Computed values

| Compound | Space group | Functional | Cell volume per atom [Å^3/atom] |
|---|---|---|---|
| FeCo<sub>2</sub>Ni<sub>2</sub> | P-1 | EAM (force field) | 11.1 |